First-principles data

RPBE//rev-vdW-DF2 gives the reaction CH<sub>2</sub>* + O* → CH* + OH* on the Ru(0001) surface (remark: not checked against measurements) a reaction energy for separately adsorbed reactants and products of 0.12 eV. optB88-vdW//rev-vdW-DF2 predicts that NH<sub>3</sub> overlayer on Ti<sub>5</sub>Si<sub>3</sub>(0001) with both Si and Ti exposed (slab cell with a surface area of 1.44 nm²) (remark: not checked against measurements; its magnetic state may differ from rev-vdW-DF2's) has an average adsorption energy per adsorbate at a coverage of 6.3 nm⁻² (negative if bound) of -0.92 eV.